At the r²SCAN level, Zr3CoAs2 [Pnma] shows a crystal elongation from the Wulff construction of 1.03, a flatness of the crystal's equilibrium form of 1.05, an area-averaged γ of the equilibrium crystal shape (ECS) of 1.61 J m-2, an energy of formation for a particle 5 nanometres in size of -0.744 eV atom⁻¹ and a sphericity (Wulff construction) of 0.94.

At the r2SCAN+rVV10 level, Ge4Hf2ScSe12V [P312, #149] shows a volume per atom of 24.9 Å³/atom.

At the r²SCAN level, Al2CuGaNi2 [P-3m1, #164] shows a volume per atom of 12.1 Å³/atom.

According to LDA, the (041) surface plane of MAB phase AlB2Mo2 has a vacuum work function of 4.83 eV.

According to r²SCAN, Hg3In2O6 [C2/m, #12] (spin polarisation off) has an E_f of -0.96 eV atom⁻¹.

At the r2SCAN+rVV10 level, RuTe2 [Pa-3, #205] shows a ρ_calc of 8.96 g/cm³, a decomposition energy (negative if stable) of -411 meV/atom and an atomisation energy per atom of 4.31 eV atom⁻¹. In the lab, it shows a density of 9.066 g/cm³ (pyrite).

At the r²SCAN level, In2SiF6 [Fm-3m] shows a shear modulus G of 3 GPa and a tensile modulus of 9 GPa.

At the PBEsol level, Sc7In2N7 [I4/mmm] shows a net spin moment of 0.00 μB per atom.